Computed values

AgCrTiS4 (P2), V substituting for Ti (site 2 of 2), 1 in 4 by r2SCAN+rVV10 -> computed occupied-unoccupied gap 0.020 eV
trigonal Cs$_{2}$RbNa$_{15}$As$_{6}$ (P31m) by PBEsol -> highest zone-center phonon frequency of the computed cell 223.6 cm^-1, formation energy referenced to the P3m1 phases of RbNa$_{5}$As$_{2}$ and CsNa$_{5}$As$_{2}$ 1.286 meV atom⁻¹